Computed values

ScAuGe (F-43m) / r²SCAN / reciprocal of the direction-averaged inverse hole effective mass: 0.222 m₀ / Voigt–Reuss–Hill shear modulus: 45.89 GPa / Hill-averaged Young's modulus: 120.6 GPa / elastic stiffness constant C11: 146.8 GPa / elastic stiffness constant C12: 88.68 GPa / elastic stiffness constant C44: 62.35 GPa
Bi3GaO6 (R3, no. 146) / PBE+D3(BJ) (remark: doubtful) / reciprocal of the direction-averaged inverse hole effective mass: 1.117 m₀